Simulation summary

[r²SCAN] In5GaSn in Imma: occupation n_5s per In atom = 1.3, mean energy of the filled indium 5s states measured from the Fermi level = -4.52 eV, occupation n_5p per In atom = 1.7, mean energy of the filled indium 5p states measured from the Fermi level = -3.61 eV, occupation n_4s per Ga atom = 1.2, mean energy of the filled gallium 4s states measured from the Fermi level = -5.59 eV
[r2SCAN+rVV10] Tl2AgPbBr6 in P21/c: thallium 6s density of states at the Fermi energy per eV per thallium atom = 0.033, thallium 6p density of states at the Fermi energy per eV per thallium atom = 0.008, silver 4d density of states at the Fermi energy per eV per silver atom = 0.33, lead 6s density of states at the Fermi energy per eV per lead atom = 0.30, lead 6p density of states at the Fermi energy per eV per lead atom = 0.031, bromine 4p density of states at the Fermi energy per eV per bromine atom = 0.27